Simulation summary

Formula, Space group, System, Functional, Remark, Result
alpha-quartz SiO2, P3221, "(Zr_Si–V_O) defect complex, spin state with total moment 0 μB for defect charge +2 and 1 μB for defect charge +1, metastable form of the defect at charge +2", DD-r2SCAN, one charge is never the lowest (negative U); such values missed their lab check, "reorganisation energy λ for q = +2, starting at the q = +1 equilibrium geometry 3.94 eV; reorganisation energy λ for q = +1, starting at the q = +2 equilibrium geometry 1.47 eV"
monoclinic HfO2, P21/c, "S on O's site next to Sn on Hf's site, charge -1, spin 1/2, on the O site with 3 Hf at a mean 2.08 Å, about C1 symmetry, nucleus: O with 3 Hf at 2.14 to 2.22 Å, 1 Sn at 2.20 Å and 1 O at 2.46 Å, 2.2 Å from the atom with the most spin", PBEsol on HSE06 geometries, this charge is never the stable one, ¹⁷O hyperfine coupling (A_xx + A_yy + A_zz)/3 -106 MHz; ¹⁷O anisotropic hfi parameter (A∥ − a)/2 -11.4 MHz; ¹⁷O quadrupolar coupling constant C_Q -1.25 MHz; spin-up minus spin-down electron count in the atom's Voronoi cell 0.091 electrons
single Cu atom on unsupported 1H-phase WSe2 monolayer with one W atom removed, -, -, RPBE on r2SCAN+rVV10 geometries, not checked against measurements; assumes that the spin changes freely; leaving the opening costs more, "activation energy for passing through the sheet from above, starting from the landing site 0.08 eV; out-of-plane diffusion barrier across the sheet from the bottom side, from the landing site 0.08 eV"
amorphous indium gallium oxide with an atomic In:Ga ratio of 2:1, -, "O atom (of a hydroxyl; neighbours Ga at 2.00 Å (which has 5 O), In at 2.30 Å (6 O), In at 2.50 Å (5 O); H at 0.970 Å; 0.97 Å from the defect) at interstitial H (charge -1; as a hydroxyl; nearest metals Ga at 2.4 Å, In at 2.7 Å, In at 2.8 Å, Ga at 2.8 Å and In at 3.0 Å)", r²SCAN, "not checked against measurements; a learned potential made the glass; it may ionize in a larger cell; metals trap two of the electrons, and in HSE06 such forms are almost never as stable as charge +1; without the cell's charged background, about 0.2 eV higher per unit of positive charge; with the core hole its sign may differ", initial-state oxygen 1s core-electron binding energy minus its mean value in the film without defects 0.78 eV; initial-state O 1s core-level shift (CLS) from the same atom's binding energy in the pristine structure 0.79 eV